NaIBr2 (R-3m) / PET-OMat-S (machine-learned potential) / elastic constant C44 1.36 GPa / Poisson's ratio (Hill average) 0.394